Calculated properties

PbCs2Te2 in Ibam was studied in G0W0 with the Bethe-Salpeter equation (from r²SCAN), where its theoretical optical gap by G0W0 and the Bethe-Salpeter equation equals 2.23 eV, its energy of the lowest direct exciton by G0W0 and the Bethe-Salpeter equation equals 2.23 eV and its theoretical binding energy of the exciton that the optical gap counts equals 0.51 eV. Al2InP3 in Cmc2_1 was studied in G0W0 with the Wannier-Mott model (from r²SCAN) (remark: estimated for the indirect exciton, with the direct one at 2.97 eV, and with the binding by the Wannier-Mott model), where its theoretical optical gap by G0W0 and the Bethe-Salpeter equation equals 2.76 eV. Within G0W0 with the Wannier-Mott model (from r²SCAN), BeGeAs2 in I-42d (remark: estimated for the indirect exciton, with the direct one at 1.86 eV, and with the binding by the Wannier-Mott model) is found to have a theoretical optical gap by G0W0 and the Bethe-Salpeter equation of 1.49 eV. Cs2GeTeSe2 in C2/m was studied in G0W0 with the Bethe-Salpeter equation (from r²SCAN) (remark: estimated for the indirect exciton, with the direct one at 1.84 eV), where its theoretical optical gap by G0W0 and the Bethe-Salpeter equation equals 1.76 eV. Within G0W0 with the Bethe-Salpeter equation (from r²SCAN), Al2Ge5O13 in P-1 is found to have a theoretical optical gap by G0W0 and the Bethe-Salpeter equation of 5.06 eV, an energy of the lowest direct exciton by G0W0 and the Bethe-Salpeter equation of 5.06 eV and a theoretical binding energy of the exciton that the optical gap counts of 0.31 eV. Within G0W0 with the Bethe-Salpeter equation (from r²SCAN), RaBa3SrO9 in P4/nmm is found to have a theoretical optical gap by G0W0 and the Bethe-Salpeter equation of 4.14 eV, an energy of the lowest direct exciton by G0W0 and the Bethe-Salpeter equation of 4.14 eV and a theoretical binding energy of the exciton that the optical gap counts of 0.59 eV. Within G0W0 with the Bethe-Salpeter equation (from r²SCAN), Bi2Sr2O5 in Pnma is found to have a theoretical optical gap by G0W0 and the Bethe-Salpeter equation of 3.36 eV, an energy of the lowest direct exciton by G0W0 and the Bethe-Salpeter equation of 3.42 eV and a theoretical binding energy of the exciton that the optical gap counts of 0.62 eV. Within G0W0 with the Bethe-Salpeter equation (from r²SCAN), ordered Mg0.8Cd0.2O in C2/m (remark: estimated for the indirect exciton, with the direct one at 5.45 eV) is found to have a theoretical optical gap by G0W0 and the Bethe-Salpeter equation of 4.94 eV. Within G0W0 with the Wannier-Mott model (from r²SCAN), AlSi2S in P-3m1 (remark: estimated for the indirect exciton, with the direct one at 2.30 eV, and with the binding by the Wannier-Mott model) is found to have a theoretical optical gap by G0W0 and the Bethe-Salpeter equation of 1.57 eV. Within G0W0 with the Wannier-Mott model (from r²SCAN), T2-Al2MgC2 in P-3m1 (remark: estimated for the indirect exciton, with the direct one at 4.02 eV, and with the binding by the Wannier-Mott model) is found to have a theoretical optical gap by G0W0 and the Bethe-Salpeter equation of 2.68 eV. HgSr23Si8O40 in P2 was studied in G0W0 with the Bethe-Salpeter equation (from r²SCAN), where its theoretical optical gap by G0W0 and the Bethe-Salpeter equation equals 4.14 eV and its theoretical binding energy of the exciton that the optical gap counts equals 0.90 eV. Within G0W0 with the Bethe-Salpeter equation (from r²SCAN), Sn7TiO16 in C2 is found to have a theoretical optical gap by G0W0 and the Bethe-Salpeter equation of 3.75 eV and a theoretical binding energy of the exciton that the optical gap counts of 0.31 eV. Within G0W0 with the Bethe-Salpeter equation (from r²SCAN), Ti2Pb2Rb2O7 in P-3m1 (remark: estimated for the indirect exciton, with the direct one at 4.56 eV) is found to have a theoretical optical gap by G0W0 and the Bethe-Salpeter equation of 4.29 eV. Within G0W0 with the Wannier-Mott model (from r²SCAN), RhSc3S6 in F222 (remark: estimated for the indirect exciton, with the direct one at 2.03 eV, and with the binding by the Wannier-Mott model) is found to have a theoretical optical gap by G0W0 and the Bethe-Salpeter equation of 1.78 eV. Within G0W0 with the Bethe-Salpeter equation (from r²SCAN), Sc2IF5 in P4/mmm is found to have a theoretical optical gap by G0W0 and the Bethe-Salpeter equation of 4.13 eV, an energy of the lowest direct exciton by G0W0 and the Bethe-Salpeter equation of 4.19 eV and a theoretical binding energy of the exciton that the optical gap counts of 1.23 eV. B3 beryllium telluride was studied in G0W0 with the Wannier-Mott model (from r²SCAN) (remark: estimated for the indirect exciton, with the direct one at 5.01 eV, and with the binding by the Wannier-Mott model), where its theoretical optical gap by G0W0 and the Bethe-Salpeter equation equals 3.17 eV. Experimentally, it has a band gap of 2.8 eV (zinc blende, 300 K, indirect, optical reflection).